Simulation summary

## NiSi in Pnma, randomly placed Ge atoms on Si sites, 12.0 per 100 lattice sites, or 24% of the Si sites
PBEsol results
Fermi-level DOS per atom: 0.28 states/(eV atom)

## ditantalum nitride in P-3m1, random vacancies on the N sublattice, defect-to-lattice-site ratio 12.1:100, corresponding to 36% of the nitrogen positions
r2SCAN on PBEsol geometries results
remark: a cell changed shape, which a film might not allow
Fermi-level DOS per atom: 0.39 states/(eV atom)

## CoSi2 in Fm-3m, free-standing 0.75 nm thick (110) film, 4 atomic layers, with 5 H atoms/nm² adsorbed in an ordered layer on the top face
PBEsol on rescaled r2SCAN geometries results
density of states at the Fermi energy per conductor atom: 0.564 states/(eV atom)

## scandium trialuminide in Pm-3m, freestanding 0.72 nm (110) film, ordered array of 4.2 oxygen adatoms per nm² on the upper face of 5 atomic layers ending in aluminum on both sides
RPBE on rescaled r2SCAN geometries results
density of states at the Fermi energy per conductor atom: 0.350 states/(eV atom)

## tantalum trialuminide in I4/mmm, random vacancies on the Ta sublattice, D0₂₂ structure, 6.2 defects per 100 lattice sites, i.e. 25% of the Ta sublattice
r2SCAN on PBEsol geometries results
Fermi-level DOS per atom: 0.25 states/(eV atom)

## RuAl in Pm-3m, free-standing 1.48 nm thick (110) film, 7 atomic layers
RPBE on rescaled r2SCAN geometries results
remark: functionals differ widely on its moments
Fermi-level DOS per atom: 0.862 states/(eV atom)

## TiAl in P4/mmm, antisite disorder, long-range order parameter 0.75, where 1 is ordered and 0 random
PBEsol results
Fermi-level DOS per atom: 0.87 states/(eV atom)
energy per atom relative to the perfect crystal: 0.058 eV per atom

## copper in Fm-3m, randomly distributed substitutional Si on Cu sites, defect-to-lattice-site ratio 12.0:100
LDA on PBEsol geometries results
Fermi-level DOS per atom: 0.30 states/(eV atom)